Simulation summary

Calculations on Cu impurity in the Σ5 (001) twist GB of bcc Mo (one solute atom per 0.99 nm²) with RPBE (remark: the same calculation in r2SCAN missed its lab check) yield a ΔE_seg for the most stable segregation site, bulk Mo substitutional reference (negative = attractive) of -0.74 eV.
Calculations on magnesium segregated at the Mo(001)∥TiN(001) coincidence interface (substituting for Mo 1.8 Å from the interface plane, one solute atom per 0.79 nm², matched at 8:9 surface cells, rotated by 45°, TiN strained by -0.7% and -0.7%) with r2SCAN meta-GGA (remark: not checked against measurements; an idealized interface, with no sites tried inside the TiN) yield a solute segregation energy, referenced to a substitutional site in bulk Mo (negative values favour segregation) of -0.78 eV.